Within PBEsol+DMFT at 600 K with no U on the anions and a fixed double counting, paramagnetic, monoclinic Fe4GeP3 in Pm (double counting: fixed, bands: pbesol, kelvin: 600) is found to have a paramagnetic DMFT band gap of 0.0 eV, a DMFT mass enhancement 1/Z of 1.95, an electronic specific heat coefficient γ per formula unit from dynamical mean-field theory of 67.0 mJ/(mol K²), a largest long-lived local moment along one axis in paramagnetic DMFT of 0.58 Bohr magnetons and a maximum root-mean-square z component of the instantaneous local moment in DMFT of 1.74 Bohr magnetons.